Calculated properties

## CuSe [F-43m]
GGA-PBE results
remark: doubtful: it includes the strain energy of another functional's geometry
energy relative to the P63/mmc structure: -5.61 meV/atom

## Mn3Ge [Pm-3m]
MACE-MPA-0 (machine-learned potential) results
energy relative to the P63/mmc structure: 5.88 meV/atom

## ScN [P-6m2]
GGA-PBE results
energy relative to the P63/mmc structure: 413.9 meV/atom

## Ag
SCAN results
remark: doubtful: it includes the strain energy of another functional's geometry
energy relative to the P63/mmc structure: 0.56 meV/atom

## R8 Ge
r²SCAN results
remark: doubtful: it includes the strain energy of another functional's geometry
energy relative to the P63/mmc structure: 168.9 meV/atom

## InS [P6_3/mmc], starting from the wurtzite structure
LDA (VWN) results
remark: doubtful: it includes the strain energy of another functional's geometry
energy relative to the P63/mmc structure: 184.8 meV/atom

## BN [Fmm2]
DFT-LDA results
energy relative to the P63/mmc structure: 0.72 meV/atom

## TiP [Fm-3m], initial space group C2/m
LDA (VWN) results
remark: doubtful: it includes the strain energy of another functional's geometry
energy relative to the P63/mmc structure: -53.63 meV/atom

## FeS [F-43m]
LDA (VWN) results
remark: doubtful: it includes the strain energy of another functional's geometry
energy relative to the P63/mmc structure: 33.14 meV/atom

## HfN [P6_3/mmc], starting from the NiAs-type structure
WC results
remark: doubtful: it includes the strain energy of another functional's geometry
energy relative to the P63/mmc structure: 336.5 meV/atom

## tetragonal SrTiO3 [I4/mcm]
GGA-PBE results
energy relative to the P63/mmc structure: -38.84 meV/atom

## rock salt GeC
r²SCAN+D3(BJ) results
remark: doubtful
energy relative to the P63/mmc structure: 383.6 meV/atom

## beta-SiC
PBE+D2 results
remark: doubtful: it includes the strain energy of another functional's geometry
energy relative to the P63/mmc structure: -621.8 meV/atom

## Sn [R-3]
revTPSS results
remark: doubtful: it includes the strain energy of another functional's geometry
energy relative to the P63/mmc structure: 8.45 meV/atom

## rutile SnO2 [P42/mnm]
r²SCAN+D3(BJ) results
remark: doubtful: it includes the strain energy of another functional's geometry
energy relative to the P63/mmc structure: -637.2 meV/atom

## NaBeAs [P6_3/mmc], initial space group P63mc
GGA-PBEsol results
remark: doubtful: it includes the strain energy of another functional's geometry
energy relative to the P63/mmc structure: -0.07 meV/atom

## cubic BaTiO3 [Pm-3m]
rev-vdW-DF2 results
remark: doubtful: it includes the strain energy of another functional's geometry
energy relative to the P63/mmc structure: -8.07 meV/atom

## rock salt SrO
MACE-MPA-0 (machine-learned potential) results
energy relative to the P63/mmc structure: -73.78 meV/atom

## PdSb [P6_3/mmc], starting from the wurtzite structure
GGA-PBE results
remark: doubtful: it includes the strain energy of another functional's geometry
energy relative to the P63/mmc structure: 270.7 meV/atom

## MnZn3 [R-3m]
DFT-LDA results
remark: not the ground state; doubtful
energy relative to the P63/mmc structure: 115.8 meV/atom

## AlN [P6_3/mmc], starting from the NiAs-type structure
PET-OMat-S (machine-learned potential) results
energy relative to the P63/mmc structure: 219.3 meV/atom

## zinc blende CuBr, zinc-blende starting geometry
PBE+D3(BJ) results
energy relative to the P63/mmc structure: -31.57 meV/atom

## CuSn3 [Pm-3m]
PET-OMat-S (machine-learned potential) results
energy relative to the P63/mmc structure: 40.23 meV/atom

## C15 MgZn2 [Fd-3m], relaxed from the R32 structure
MACE-MPA-0 (machine-learned potential) results
energy relative to the P63/mmc structure: 10.30 meV/atom

## cubic diamond (C)
AIREBO (force field) results
remark: doubtful: it includes the strain energy of another functional's geometry
energy relative to the P63/mmc structure: -5.67 meV/atom

## WC-type NbN
PET-OMat-S (machine-learned potential) results
energy relative to the P63/mmc structure: -227.8 meV/atom